Computed values

| Crystal | Case | Functional | Remark | ¹¹⁵In C_Q [MHz] |
|---|---|---|---|---|
| amorphous indium zinc oxide with an atomic In:Zn ratio of 2:1 | In atom (bonded to 6 O; 2.88 Å from the defect) at interstitial H (charge +1; as a hydroxyl; nearest metals Zn at 2.4 Å, Zn at 2.6 Å, In at 2.7 Å, In at 2.9 Å and In at 2.9 Å) | HSE06 on r²SCAN geometries | such values missed their lab check, which had only other elements; a learned potential made the glass | -243 |